At the r²SCAN+rVV10 with HSE06 band edges level, a B6O(01-12) (R-3m)/4H SiC(11-20) heterostructure shows a valence band offset (B6O relative to SiC) of 0.0110 eV and a conduction band offset (B6O relative to SiC) of -0.327 eV.
According to r²SCAN+rVV10 with HSE06 band edges, Fm-3m KCl(100) on P212121 Ag2SiO3(001), fit 2 has a valence band offset (KCl relative to Ag2SiO3) of -1.71 eV and a conduction band offset (KCl relative to Ag2SiO3) of 2.86 eV.
According to r²SCAN+rVV10 with HSE06 band edges, a BaZrO3(100) (Pm-3m)/MgTa2O6(100) (P4_2/mnm) heterostructure has a valence band offset (BaZrO3 relative to MgTa2O6) of 0.569 eV and a conduction band offset (BaZrO3 relative to MgTa2O6) of 0.804 eV.
According to r²SCAN+rVV10 with HSE06 band edges, I4/mmm CaO2(001) on R-3m LiCoO2(0001) has a valence band offset (CaO2 relative to LiCoO2) of -1.31 eV and a conduction band offset (CaO2 relative to LiCoO2) of -0.454 eV.
According to r²SCAN+rVV10 with HSE06 band edges, a HfO2(110) (Fm-3m)/CaMgC2O6(10-11) (R-3) heterostructure has a valence band offset (HfO2 relative to CaMgC2O6) of 1.77 eV and a conduction band offset (HfO2 relative to CaMgC2O6) of 0.00808 eV.
According to r²SCAN+rVV10 with HSE06 band edges, Pmc21 AlInN2(010) [wurtzite (10-10)] on P4/nmm CaHBr(001), fit 2 has a valence band offset (AlInN2 relative to CaHBr) of 1.95 eV and a conduction band offset (AlInN2 relative to CaHBr) of -0.693 eV.
According to r²SCAN+rVV10 with HSE06 band edges, an Al2O3(100) (C2/m)/AlInP2(001) (P-4m2) [zincblende (100)] heterostructure has a valence band offset (Al2O3 relative to AlInP2) of -3.36 eV and a conduction band offset (Al2O3 relative to AlInP2) of 1.09 eV.
According to r²SCAN+rVV10 with HSE06 band edges, a CsAu(110) (Pm-3m)/GeSb2Te4(0001) (R-3m) heterostructure has a valence band offset (CsAu relative to GeSb2Te4) of 0.124 eV and a conduction band offset (CsAu relative to GeSb2Te4) of 0.967 eV.
At the r²SCAN+rVV10 with HSE06 band edges level, a BiOF(001) (P4/nmm)/BAs(110) (F-43m) heterostructure shows a valence band offset (BiOF relative to BAs) of -3.52 eV and a conduction band offset (BiOF relative to BAs) of -1.07 eV.
According to r²SCAN+rVV10 with HSE06 band edges, a BaSnO3(110) (Pm-3m)/GaAs(110) (F-43m) heterostructure has a valence band offset (BaSnO3 relative to GaAs) of -3.37 eV and a conduction band offset (BaSnO3 relative to GaAs) of -2.09 eV.
According to r²SCAN+rVV10 with HSE06 band edges, Fd-3m Ca2Ta2O7(100) on P42/nmc ZrO2(001) has a valence band offset (Ca2Ta2O7 relative to ZrO2) of 3.01 eV and a conduction band offset (Ca2Ta2O7 relative to ZrO2) of 1.03 eV.
At the r²SCAN+rVV10 with HSE06 band edges level, a CdSe(110) (F-43m)/SiGe(110) (F-43m) heterostructure shows a valence band offset (CdSe relative to SiGe) of -1.30 eV and a conduction band offset (CdSe relative to SiGe) of -0.919 eV.
According to r²SCAN+rVV10 with HSE06 band edges, a RuSe2(100) (Pa-3)/KN3(001) (I4/mcm) heterostructure has a valence band offset (RuSe2 relative to KN3) of 1.32 eV and a conduction band offset (RuSe2 relative to KN3) of -2.97 eV.
At the r²SCAN+rVV10 with HSE06 band edges level, a Ca2Sn(100) (Pnma)/Al2O3(01-12) (R-3c) heterostructure shows a valence band offset (Ca2Sn relative to Al2O3) of 5.14 eV and a conduction band offset (Ca2Sn relative to Al2O3) of -2.68 eV.
According to r²SCAN+rVV10 with HSE06 band edges, Fm-3m K2S(110) on P3121 AlAsO4(01-12), fit 2 has a valence band offset (K2S relative to AlAsO4) of 2.51 eV and a conduction band offset (K2S relative to AlAsO4) of -0.365 eV.
At the r²SCAN+rVV10 with HSE06 band edges level, a KAuO2(011) (Pmmm)/TiO2(110) (P4_2/mnm) heterostructure, lattice match 3 shows a valence band offset (KAuO2 relative to TiO2) of 0.763 eV and a conduction band offset (KAuO2 relative to TiO2) of 0.288 eV.